Computed values

gaseous CaF2 (name: calcium difluoride) was studied in ωB97M-V without VV10//ωB97X-D3(BJ), where its dipole moment equals 3.45 D.
Within ωB97M-V without VV10//ωB97X-D3(BJ), gaseous LaBr2 (name: lanthanum dibromide) is found to have a dipole moment of 5.09 D.
gaseous Ti(OMe)3 (name: trimethoxotitanium) was studied in ωB97M-V without VV10//ωB97X-D3(BJ), where its dipole moment equals 0.04 D.
Within PBE0-D3(BJ), gaseous CoCp(CO)(CNMe) (CNMe: methyl isocyanide) is found to have a dipole moment of 3.94 D, a HOMO energy of -5.22 eV, a computed HOMO-LUMO gap of 4.86 eV, a zero-point energy of 370.8 kJ/mol, a standard entropy at 298 K of 460 J/(mol K) and a harmonic wavenumber of the strongest infrared band of 2263 cm-1.